DFT results

Formula & Symmetry & Method & Volume [Å³/atom] \\
\hline
SrSe2 & I4/mmm & DFT (r2SCAN) & 30.9 \\